First-principles data

Within MACE-MPA-0 (machine-learned potential), a Mn atom occupying a Fe lattice site in orthorhombic Zr3Fe (space group Cmcm) (site fraction 1/6) is found to have a substitutional energy of 0.34 eV.

A Zn atom occupying a Cu lattice site in orthorhombic Pd5Cu2Sb (space group Fmmm) (site fraction 1/8) was studied in HSE06, where its substitutional energy equals -1.22 eV.

Within mBEEF, a Sc atom occupying a La lattice site in anti-ThCr2Si2-type La2BiO2 (site fraction 1/10) (remark: doubtful: it includes the strain energy of another functional's geometry) is found to have a substitutional energy of 0.92 eV.

Within rMS-RPBEl, an Al atom occupying a Si lattice site in orthorhombic HfTa2WSi2 (space group Fmm2) (site fraction 1/12) (remark: doubtful: it includes the strain energy of another functional's geometry) is found to have a substitutional energy of 1.13 eV.

Within r²SCAN, a Sr atom occupying a Gd lattice site in tetragonal gadolinium vanadate (space group I4_1/amd) (site fraction 1/6) is found to have a substitutional energy of 4.59 eV.

Within PBEsol, a N atom occupying an O lattice site (site 4 of 4) in orthorhombic SrCaSn2O6 (space group Pmn2_1) (site fraction 1/24) (remark: doubtful: the cell isn't fully relaxed) is found to have a substitutional energy of 5.19 eV.

A Re atom occupying a Pt lattice site (10-fold site) in orthorhombic Pt3Ge2 (space group Cmcm) (site fraction 1/18) was studied in r²SCAN, where its substitutional energy equals 1.87 eV.

A Zr atom occupying a vanadium lattice site in rhombohedral VFe4AlSi2 (space group R-3m) (site fraction 1/4) was studied in PET-OMat-S (machine-learned potential), where its substitutional energy equals 0.75 eV.